First-principles data

| compound | system | method | remark | activation barrier relative to the adsorbed state [eV] | TS energy relative to separated reactants [eV] |
|---|---|---|---|---|---|
| methylated amorphous SiO2 with 2.8 Si-CH3/nm² and 1.4 OH/nm² (model of SiOCH) | reaction OH* + aniline → NHPh* + H2O, simulation cell cross-section 1.45 nm² | ωB97M-V//r2SCAN+rVV10 | r2SCAN+rVV10 missed its lab check on barriers; one patch of a glass that a learned potential made; the slab may have a lower form | 1.80 | 0.82 |